When trigonal Cs2PbF6(11-20) (P-3m1) (6.4-Å-thick slab) is calculated with DFT-PBEsol, the IP is 7.94 eV. We ran DFT-HSE06 on tetragonal Sr2La4Sn3O2(101) (I4/mmm) (9.7-Å-thick slab) and found that its IP is 2.59 eV. We ran HISS on tetragonal Hf2TiO6(001) (P4_2/mnm) (14.0-Å-thick slab) and found that its IP is 6.04 eV. We ran r2SCAN-L on the (001) surface of CsBeF3 (P212121) (12.9 Å film) and found that its IP is 7.07 eV. We ran WC on tetragonal Ba3Lu2O6(101) (I4/mmm) (12.6-Å-thick slab) and found that its IP is 3.74 eV. We ran DFT-r2SCAN on the (11-20) surface of SrHfP2 (R3m) (5.7 Å film) and found that its IP is 3.63 eV. We ran HLE17 on tetragonal CdHg2Te3(100) (I-4m2) (9.2-Å-thick slab) and found that its IP is 6.42 eV. We ran HISS+SOC on tetragonal Pb2SSe(110) (I4_1/amd) (10.6-Å-thick slab) and found that its IP is 4.88 eV. We ran DFT-HSE06 on orthorhombic In3Ga2PSb4(100) (Imm2) (8.8-Å-thick slab) and found that its IP is 4.88 eV. When a sheet of orthorhombic ZrSnS4 (Pmc2_1) (layer count 1) is calculated with LAK, the IP is 7.06 eV. We ran EV93 on a sheet of HfSeHBr (remark: doubtful) and found that its IP is 5.80 eV. We ran r2SCAN+rVV10 on tetragonal Pb3Sn2S4Se(100) (I4mm) (8.3-Å-thick slab) (remark: doubtful: the cells may differ in a second way, such as a distortion that only some of them made, so their differences needn't come from the stated change) and found that its IP is 4.47 eV. We ran DFT-HSE06 on monoclinic RbAuSeS2(100) (C2/c) (9.1-Å-thick slab) (remark: doubtful: the cells may differ in a second way, such as a distortion that only some of them made, so their differences needn't come from the stated change) and found that its IP is 5.35 eV. We ran DFT-HSE06 on the (001) surface of RbBS3 (P21/c) (5.6 Å film) and found that its IP is 5.34 eV. We ran DFT-r2SCAN on tetragonal SrGaAlSe4(101) (P4/nbm) (4.8-Å-thick slab) and found that its IP is 5.84 eV. We ran DFT-HSE06 on trigonal BaGaGeH(11-20) (P3m1) (6.5-Å-thick slab) and found that its IP is 3.90 eV. We ran DFT-HSE06 on a sheet of AlGeTe3 and found that its IP is 5.75 eV. We ran HISS on the (010) surface of YHOSe (P21/m) (17.8 Å film) and found that its IP is 5.53 eV. We ran optB86b-vdW on tetragonal BPSe4(100) (I-4) (8.4-Å-thick slab) and found that its IP is 5.42 eV. We ran DFT-r2SCAN on monoclinic Li2TeS3(001) (P2_1/c) (7.7-Å-thick slab) and found that its IP is 5.79 eV. We ran DFT (LDA) on monoclinic BeZnS2(11-20) (Cm) (3.6-Å-thick slab) and found that its IP is 6.77 eV. We ran DFT-HSE06 on α-GaBr2(001) (5.0-Å-thick slab) and found that its IP is 7.24 eV. We ran GAM on the (11-20) surface of TlO3Cl (R3m) (11.9 Å film) and found that its IP is 6.68 eV. When tetragonal Tl2MnSiSe4(100) (I-42m) (7.9-Å-thick slab) is calculated with DFT-HSE06 (remark: not the ground state), the IP is 6.10 eV.